DFT results

| crystal | space group | system | method | result |
|---|---|---|---|---|
| orthorhombic Ni₂CoMoSi₅ | #44 | (100)-plane biaxial strain: -2% | r²SCAN | cell length a 3.850 Å; length of lattice vector b 3.713 Å; c-axis lattice parameter 16.34 Å; theoretical density 5.866 g/cm3; average distance from each atom to its closest neighbor 2.295 Å; minimum distance from Co to its nearest neighbors 2.294 Å |
| monoclinic Ru₂CaS₅O | #8 | - | r²SCAN | cell length a 6.311 Å; length of lattice vector b 10.62 Å; c-axis lattice parameter 4.485 Å; theoretical density 4.627 g/cm3; average distance from each atom to its closest neighbor 2.149 Å; lattice angle β of the conventional cell 92.11 ° |